First-principles data

Calculations on the band of the bend of OH bonded to Si (the 2nd highest in wavenumber of 3 such; one mode per cell) at the reacting site before the step O-H* + SiH3(NiPr2) → O-SiH3* + HNiPr2 on amorphous SiO2 surface carrying 4.1 × 10¹⁴ OH/cm² (1.5 nm² per periodic cell) with PBEsol (remark: not checked against measurements; one small patch, and a learned potential made the glass) yield an infrared intensity (per cell, field normal to the surface) of 2.9 km/mol.